dissociation of adsorbed O3 into adsorbed O2 and O on Ru(0001) at an EtCp precoverage of 1.3 nm⁻², A = 1.59 nm² | optB88-vdW//rev-vdW-DF2 (remark: the same calculation in rev-vdW-DF2 missed its lab check on clean surfaces' barriers; an adsorbed state may be short-lived; only a state on top of the layer, and a chemisorbed one may have been missed; no saddle, as the path falls straight to the products; a reactant or product has no intact minimum; further bonds break past the saddle) | ΔE from the separately adsorbed products to the top of the proposed path 0.95 eV
Si2H6(a) → SiH3SiH2(a) + H(a) on the Mo(110) surface with a preadsorbed chlorine density of 8.9 atoms/nm², A = 1.12 nm² | r2SCAN+rVV10//rev-vdW-DF2 (remark: the same calculation in rev-vdW-DF2 missed its lab check on clean surfaces' barriers; the layer rearranges into a higher form than its reference, and a lower one may exist; an adsorbed state may be short-lived; the barrier may be far too high, as the top wasn't joined to the reactant; getting through the layer probably has a higher barrier; no saddle, as the path falls straight to the products) | ΔE from the separately adsorbed products to the top of the proposed path 0.49 eV